First-principles data

According to r²SCAN+rVV10, the (21-30) surface plane of Th-Ir compound Th2Ir (P6/mmm) (alt. termination) (remark: perhaps lowered by a distortion) has a specific surface energy of 1.09 J/m2.